Computed values

Formula  System  Theory  Remark  Result
a 4-atom Ru cluster on α-cristobalite SiO2(101) with 2.4 OSiMe3 and 2.4 OH per nm²  lowest form found, unreacted with the surface  HSE06+D3(BJ)//r2SCAN+rVV10  the same calculation in r2SCAN+rVV10 missed its lab check; may include a change of the surface itself; an atom lies within the surface; rests on an intact structure that is metastable against reacting with the surface  cluster binding energy per atom vs. separated adatoms on the surface (positive = bound) 1.81 eV; fragmentation energy into adsorbed clusters of 2 and 2 atoms 3.64 eV
a 4-atom Ir cluster on fluorinated α-Al2O3(0001), with 15.3 bridging F per nm²  lowest form found, unreacted with the surface  HSE06+D3(BJ)//r2SCAN+rVV10  the same calculation in r2SCAN+rVV10 missed its lab check  cluster binding energy per atom vs. separated adatoms on the surface (positive = bound) 2.70 eV; per-atom atomization energy of the supported cluster, to free atoms and the bare surface 3.05 eV; fragmentation energy into adsorbed clusters of 2 and 2 atoms 4.27 eV
supported Pt3 cluster on the bare (10-10) facet of ZnO in the wurtzite (B4) structure  lowest-energy isomer identified, without surface reaction  r2SCAN+rVV10  this method missed its lab check; the intact adatom is only metastable; rests on an intact structure that is metastable against reacting with the surface; the flat form isn't level  cluster binding energy per atom vs. separated adatoms on the surface (positive = bound) 1.08 eV; ΔE for detaching one adatom to infinite separation on the surface 2.00 eV
In_4 supported on the 0.5 ML (2×1) phase of O chemisorbed in the threefold hollows of Mo(110)  lowest-energy isomer identified, without surface reaction  r2SCAN+rVV10  this method missed its lab check  cluster binding energy per atom vs. separated adatoms on the surface (positive = bound) 0.09 eV; ΔE for detaching one adatom to infinite separation on the surface 0.02 eV; per-atom atomization energy of the supported cluster, to free atoms and the bare surface 2.83 eV; fragmentation energy into adsorbed clusters of 2 and 2 atoms 0.01 eV
3-atom Co cluster on β-Si3N4(0001) with 6.0 Si-H and 6.0 NH per nm²  lowest-energy isomer located, incl. any surface reaction  GGA-PBEsol  the same calculation in r2SCAN+rVV10 missed its lab check; it reacts with the surface, and a lower structure may well be missing  cluster binding energy per atom vs. separated adatoms on the surface (positive = bound) 1.41 eV; E_form per atom (vs. bulk metal) 1.77 eV; per-atom atomization energy of the supported cluster, to free atoms and the bare surface 4.05 eV
cluster of 5 Sb atoms on the bare RuO2(110) surface  lowest-energy isomer identified, without surface reaction  RPBE  the same calculation in r2SCAN+rVV10 missed its lab check; the slab's magnetism may be an artefact  cluster binding energy per atom vs. separated adatoms on the surface (positive = bound) 0.53 eV; per-atom atomization energy of the supported cluster, to free atoms and the bare surface 2.56 eV; fragmentation energy into adsorbed clusters of 3 and 2 atoms 0.34 eV
Rh_6 on fully CH3-terminated Si(111) (one CH3 on each top Si atom)  lowest-energy isomer identified, without surface reaction  HSE06+D3(BJ)//r2SCAN+rVV10  the same calculation in r2SCAN+rVV10 missed its lab check; may include a change of the surface itself; an atom lies within the surface; the lowest form lies wholly beneath the top layer; the flat form isn't level  cluster binding energy per atom vs. separated adatoms on the surface (positive = bound) 1.06 eV
Re cluster with 3 atoms on a free-standing MoS2 single layer containing V_S at one in 16 top S sites  lowest-energy isomer identified, without surface reaction  rev-vdW-DF2  the same calculation in r2SCAN+rVV10 missed its lab check; each separated part has a vacancy of its own; rests on an intact structure that is metastable against reacting with the surface; the flat form isn't level  cluster binding energy per atom vs. separated adatoms on the surface (positive = bound) 0.33 eV; ΔE for detaching one adatom to infinite separation on the surface 0.55 eV
Pd_4 on OH-covered monoclinic HfO2(-111) (terminal OH: 2.3 nm⁻², bridging OH: 2.3 nm⁻²)  lowest-energy isomer identified, without surface reaction  HSE06+D3(BJ)//r2SCAN+rVV10  the same calculation in r2SCAN+rVV10 missed its lab check; may include a change of the surface itself  cluster binding energy per atom vs. separated adatoms on the surface (positive = bound) 0.06 eV; per-atom atomization energy of the supported cluster, to free atoms and the bare surface 2.23 eV; fragmentation energy into adsorbed clusters of 2 and 2 atoms 0.92 eV
In_3 cluster on a 1T-PtSe2 monolayer  lowest-energy isomer identified, without surface reaction  GGA-PBEsol  the same calculation in r2SCAN+rVV10 missed its lab check  cluster binding energy per atom vs. separated adatoms on the surface (positive = bound) 0.10 eV; ΔE for detaching one adatom to infinite separation on the surface 0.28 eV; per-atom atomization energy of the supported cluster, to free atoms and the bare surface 2.00 eV
Ti_2 supported on the 0.5 ML (2×1) phase of O chemisorbed in the threefold hollows of W(110)  lowest-energy isomer located, incl. any surface reaction  GGA-PBEsol  the same calculation in r2SCAN+rVV10 missed its lab check; it reacts with the surface, and a lower structure may well be missing  cluster binding energy per atom vs. separated adatoms on the surface (positive = bound) 0.77 eV; E_form per atom (vs. bulk metal) -0.86 eV; per-atom atomization energy of the supported cluster, to free atoms and the bare surface 6.68 eV
a 3-atom Ir cluster on Al(111)  lowest form found, including any reaction with the surface  GGA-PBEsol  the same calculation in r2SCAN+rVV10 missed its lab check; it reacts with the surface, and a lower structure may well be missing  cluster binding energy per atom vs. separated adatoms on the surface (positive = bound) 0.40 eV
Nb_3 cluster on graphene  lowest-energy isomer identified, without surface reaction  GGA-PBEsol  the same calculation in r2SCAN+rVV10 missed its lab check  cluster binding energy per atom vs. separated adatoms on the surface (positive = bound) 2.48 eV; ΔE for detaching one adatom to infinite separation on the surface 4.48 eV; E_form per atom (vs. bulk metal) 3.23 eV
cluster of 5 Ti atoms on the bare GaN(10-10) surface  lowest-energy isomer identified, without surface reaction  GGA-PBEsol  the same calculation in r2SCAN+rVV10 missed its lab check; the intact adatom is only metastable; rests on an intact structure that is metastable against reacting with the surface  cluster binding energy per atom vs. separated adatoms on the surface (positive = bound) 0.08 eV; ΔE for detaching one adatom to infinite separation on the surface -0.19 eV
a 5-atom Sn cluster on 4H-SiC(0001), with one H on each top Si atom  lowest form found, unreacted with the surface  r2SCAN+rVV10  this method missed its lab check  cluster binding energy per atom vs. separated adatoms on the surface (positive = bound) 2.06 eV; ΔE for detaching one adatom to infinite separation on the surface 2.72 eV; per-atom atomization energy of the supported cluster, to free atoms and the bare surface 2.57 eV; fragmentation energy into adsorbed clusters of 3 and 2 atoms 4.04 eV
Zn ad-cluster of 5 atoms on Ag(111)  lowest-energy isomer identified, without surface reaction  r2SCAN+rVV10  this method missed its lab check  cluster binding energy per atom vs. separated adatoms on the surface (positive = bound) 0.27 eV; ΔE for detaching one adatom to infinite separation on the surface 0.52 eV; E_form per atom (vs. bulk metal) 0.34 eV; per-atom atomization energy of the supported cluster, to free atoms and the bare surface 1.35 eV; fragmentation energy into adsorbed clusters of 3 and 2 atoms 0.61 eV
6-atom rhenium cluster supported on bare β-Mo2N(001)  lowest-energy isomer identified, without surface reaction  GGA-PBEsol  the same calculation in r2SCAN+rVV10 missed its lab check; a larger cell may hold a lower, longer shape; rests on an intact structure that is metastable against reacting with the surface  cluster binding energy per atom vs. separated adatoms on the surface (positive = bound) 1.17 eV; ΔE for detaching one adatom to infinite separation on the surface 1.28 eV; E_form per atom (vs. bulk metal) 1.58 eV; per-atom atomization energy of the supported cluster, to free atoms and the bare surface 7.20 eV; fragmentation energy into adsorbed clusters of 4 and 2 atoms 2.96 eV; fragmentation energy into adsorbed clusters of 3 and 3 atoms 3.09 eV
2-atom Nb cluster on θ-TaN(0001) with a full layer of NH in the sites of the next N  lowest-energy isomer identified, without surface reaction  GGA-PBEsol  the same calculation in r2SCAN+rVV10 missed its lab check; rests on an intact structure that is metastable against reacting with the surface; an idealized termination  cluster binding energy per atom vs. separated adatoms on the surface (positive = bound) -0.21 eV; ΔE for detaching one adatom to infinite separation on the surface -0.43 eV; E_form per atom (vs. bulk metal) 2.02 eV
cluster of 4 Mo atoms on the bare monoclinic WO3(001) surface  lowest-energy isomer identified, without surface reaction  HSE06+D3(BJ)//r2SCAN+rVV10  the same calculation in r2SCAN+rVV10 missed its lab check; an atom lies within the surface; rests on an intact structure that is metastable against reacting with the surface  cluster binding energy per atom vs. separated adatoms on the surface (positive = bound) -0.08 eV
Pd_5/O-TiN(111) (full O layer on the next N sites)  lowest-energy isomer identified, without surface reaction  GGA-PBEsol  the same calculation in r2SCAN+rVV10 missed its lab check; an idealized termination  cluster binding energy per atom vs. separated adatoms on the surface (positive = bound) 0.79 eV; ΔE for detaching one adatom to infinite separation on the surface 1.12 eV; E_form per atom (vs. bulk metal) 1.88 eV; per-atom atomization energy of the supported cluster, to free atoms and the bare surface 2.56 eV; fragmentation energy into adsorbed clusters of 3 and 2 atoms 2.63 eV
a 6-atom Zn cluster on monolayer MoSe2  lowest form found, unreacted with the surface  r2SCAN+rVV10  this method missed its lab check; a larger cell may hold a lower, longer shape  cluster binding energy per atom vs. separated adatoms on the surface (positive = bound) 0.42 eV; ΔE for detaching one adatom to infinite separation on the surface 0.77 eV; E_form per atom (vs. bulk metal) 1.07 eV; per-atom atomization energy of the supported cluster, to free atoms and the bare surface 0.62 eV; fragmentation energy into adsorbed clusters of 4 and 2 atoms 1.02 eV; fragmentation energy into adsorbed clusters of 3 and 3 atoms 0.90 eV
cluster of 3 Al atoms on the bare InP(110) surface  lowest-energy isomer identified, without surface reaction  rev-vdW-DF2  the same calculation in r2SCAN+rVV10 missed its lab check; may include a change of the surface itself; the intact adatom is only metastable; the flat form isn't level  cluster binding energy per atom vs. separated adatoms on the surface (positive = bound) 0.31 eV; ΔE for detaching one adatom to infinite separation on the surface 0.73 eV
Sb ad-cluster of 6 atoms on Rh(111)  lowest-energy isomer identified, without surface reaction  r2SCAN+rVV10  this method missed its lab check; a larger cell may hold a lower, longer shape; the program warned about an electronic state; the slab's magnetism may be an artefact  cluster binding energy per atom vs. separated adatoms on the surface (positive = bound) -0.13 eV; ΔE for detaching one adatom to infinite separation on the surface -0.48 eV; per-atom atomization energy of the supported cluster, to free atoms and the bare surface 4.64 eV; fragmentation energy into adsorbed clusters of 4 and 2 atoms -0.60 eV; fragmentation energy into adsorbed clusters of 3 and 3 atoms -0.69 eV
cluster of 2 In atoms on the bare RuAl(110) surface  lowest-energy isomer identified, without surface reaction  RPBE  the same calculation in r2SCAN+rVV10 missed its lab check  cluster binding energy per atom vs. separated adatoms on the surface (positive = bound) 0.00 eV; ΔE for detaching one adatom to infinite separation on the surface 0.01 eV; per-atom atomization energy of the supported cluster, to free atoms and the bare surface 2.71 eV
a 3-atom Zn cluster on bare TaC(100)  lowest form found, unreacted with the surface  r2SCAN+rVV10  this method missed its lab check  cluster binding energy per atom vs. separated adatoms on the surface (positive = bound) 0.49 eV; ΔE for detaching one adatom to infinite separation on the surface 0.81 eV; E_form per atom (vs. bulk metal) 0.50 eV; per-atom atomization energy of the supported cluster, to free atoms and the bare surface 1.19 eV
Pd ad-cluster of 2 atoms on Ir(111)  lowest-energy isomer identified, without surface reaction  RPBE  the same calculation in r2SCAN+rVV10 missed its lab check  cluster binding energy per atom vs. separated adatoms on the surface (positive = bound) 0.05 eV; ΔE for detaching one adatom to infinite separation on the surface 0.10 eV; per-atom atomization energy of the supported cluster, to free atoms and the bare surface 2.99 eV
6-atom Mg cluster on H-terminated Ru(0001), H in fcc sites at full monolayer coverage  lowest-energy isomer identified, without surface reaction  GGA-PBEsol  the same calculation in r2SCAN+rVV10 missed its lab check; a cluster changed between flat and heaped in this method  cluster binding energy per atom vs. separated adatoms on the surface (positive = bound) 0.21 eV; ΔE for detaching one adatom to infinite separation on the surface 0.32 eV; E_form per atom (vs. bulk metal) -0.03 eV; per-atom atomization energy of the supported cluster, to free atoms and the bare surface 1.74 eV; fragmentation energy into adsorbed clusters of 4 and 2 atoms 0.45 eV; fragmentation energy into adsorbed clusters of 3 and 3 atoms -0.07 eV
Mg_2 cluster supported on a MoTe2 monolayer  lowest-energy isomer identified, without surface reaction  HSE06+D3(BJ)//r2SCAN+rVV10  the same calculation in r2SCAN+rVV10 missed its lab check  cluster binding energy per atom vs. separated adatoms on the surface (positive = bound) 0.18 eV; ΔE for detaching one adatom to infinite separation on the surface 0.37 eV; per-atom atomization energy of the supported cluster, to free atoms and the bare surface 0.67 eV
cluster of 5 Al atoms on the bare TiC(100) surface  lowest-energy isomer identified, without surface reaction  r2SCAN+rVV10  this method missed its lab check; a larger cell may hold a lower, longer shape  cluster binding energy per atom vs. separated adatoms on the surface (positive = bound) 0.84 eV; ΔE for detaching one adatom to infinite separation on the surface 0.66 eV; E_form per atom (vs. bulk metal) 0.02 eV; per-atom atomization energy of the supported cluster, to free atoms and the bare surface 3.71 eV; fragmentation energy into adsorbed clusters of 3 and 2 atoms 2.22 eV
a 2-atom Mg cluster on bare Ge(100), with buckled dimers (p(2×2))  lowest form found, unreacted with the surface  rev-vdW-DF2  the same calculation in r2SCAN+rVV10 missed its lab check; may include a change of the surface itself; the flat form may be barely stable, or a saddle; the flat form isn't level  cluster binding energy per atom vs. separated adatoms on the surface (positive = bound) 0.04 eV; ΔE for detaching one adatom to infinite separation on the surface 0.08 eV; E_form per atom (vs. bulk metal) -0.18 eV; per-atom atomization energy of the supported cluster, to free atoms and the bare surface 1.55 eV
a 6-atom Sn cluster on Pt(111)  lowest form found, unreacted with the surface  RPBE  the same calculation in r2SCAN+rVV10 missed its lab check; a larger cell may hold a lower, longer shape  cluster binding energy per atom vs. separated adatoms on the surface (positive = bound) -0.44 eV; ΔE for detaching one adatom to infinite separation on the surface -1.10 eV; per-atom atomization energy of the supported cluster, to free atoms and the bare surface 4.08 eV; fragmentation energy into adsorbed clusters of 4 and 2 atoms -1.36 eV; fragmentation energy into adsorbed clusters of 3 and 3 atoms -1.48 eV
a 5-atom Re cluster on bare AlN(10-10)  lowest form found, unreacted with the surface  rev-vdW-DF2  the same calculation in r2SCAN+rVV10 missed its lab check; a larger cell may hold a lower, longer shape  cluster binding energy per atom vs. separated adatoms on the surface (positive = bound) 2.57 eV; ΔE for detaching one adatom to infinite separation on the surface 3.17 eV; E_form per atom (vs. bulk metal) 2.62 eV; per-atom atomization energy of the supported cluster, to free atoms and the bare surface 5.47 eV; fragmentation energy into adsorbed clusters of 3 and 2 atoms 3.11 eV